At the HSE level, a C atom (bonded to 1 H at 1.10 Å and 3 Si at 1.92 to 1.96 Å; bonded to the added H; 3.9 Å into the 4H-SiC from the interface at the Si face (0001) of 4H-SiC) at interstitial H (charge +1; 4.5 Å into the 4H-SiC from the interface at the Si face (0001) of 4H-SiC) in a stack of nitrided SiO2 film on the polar 4H-SiC surfaces (remark: one small model of the interface) shows a ground-state intrinsic atomic orbital charge q_IAO of C of -0.98 e.